Computed values

At the r2SCAN ΔSCF on r2SCAN+rVV10 geometries level, a surface O atom (bonded to Zn, and to Hf of the adsorbate; 0.6 Å above the adsorbate-free surface's top heavy atom) beside the adsorbed product of the step O-H* + HfCl4 → O-HfCl3* + HCl on hydroxylated (0001) surface of wurtzite ZnO with 5.6 bridging OH groups per nm² (at a coverage of 0.92/nm²) (remark: its lab check passed, but had no case like this; the slab has an unscreened polarization field; the slab's own field lowers the top's lines by roughly 0.2 eV against the substrate's; the product may have lower forms) shows a core-level O 1s binding energy (from the vacuum level of the adsorbate-free surface, calibrated to one measured line) of 532.49 eV, a core-level O 1s binding-energy shift (relative to the substrate's own line) of -0.78 eV and an initial-state part of the O 1s shift (relative to the substrate's own line) of -1.05 eV. At the DD-RSH-CAM level, the $\mathrm{As_{Se}}$ defect in 2H-MoSe$_2$ (remark: may be too deep; this method missed its lab check) shows a transition level above valence band (0/-1) of 0.20 eV and a transition level below conduction band (0/-1) of 1.18 eV.